{"formula": "(0 0 1) double perovskite NiMnSc2O6 surface", "case": "top layer half a plane of Sc2O2, then O, from the bulk band edges", "xc": "HSE", "IP [eV]": 5.44}
{"formula": "SrS3", "sg": "Aea2", "case": "(011) surface, ending in Sr over 2 S, from the bulk band edges", "xc": "HSE", "IP [eV]": 4.69}
{"formula": "(0001) CdI2-type VCl2 surface", "sg": "P-3m1, trigonal", "case": "top layer Cl, then V, from the bulk band edges", "xc": "HSE", "IP [eV]": 6.53}
{"formula": "(0 0 1) CuTe2I surface", "sg": "P21/c, monoclinic", "case": "top layer I, then 2 Te, from the bulk band edges", "xc": "HSE", "IP [eV]": 5.75}
{"formula": "(0 0 1) Sn4(C2O4)(PO4)2 surface", "sg": "P21/c, monoclinic", "case": "top layer half a plane of Sn, then O, from the bulk band edges", "xc": "r²SCAN", "IP [eV]": 6.01}
{"formula": "(1 1 0) MgHg2S3 surface", "sg": "Cmc21, orthorhombic", "case": "top layer HgS, then HgS, from the bulk band edges", "xc": "HSE", "IP [eV]": 5.87}
{"formula": "SrHfO3", "sg": "Pnma", "case": "(010) surface, ending in SrO over O, from the bulk band edges", "xc": "HSE", "IP [eV]": 5.10}
{"formula": "(0 0 1) CrThS3 surface", "sg": "Pnma, orthorhombic", "case": "top layer S, then 2 Cr, from the bulk band edges", "xc": "r²SCAN", "IP [eV]": 4.13}
{"formula": "(0 0 1) scheelite-type YVO4 surface", "case": "top layer 2 O, then YV, from the bulk band edges", "xc": "HSE", "IP [eV]": 8.32}
{"formula": "dreyerite (BiVO4)", "case": "(1 0 0) slab, top layer O, then BiVO2, from the bulk band edges", "xc": "HSE", "IP [eV]": 8.14}
{"formula": "(1 0 1) Sr2Cu2ZnO2S2 surface", "sg": "I4/mmm, tetragonal", "case": "top layer half a plane of ZnO, then S, from the bulk band edges", "xc": "HSE", "IP [eV]": 4.84}
{"formula": "La3Ga5HfO14", "sg": "P321", "case": "(10-10) surface, ending in Ga over O, from the bulk band edges", "xc": "r²SCAN", "IP [eV]": 7.95}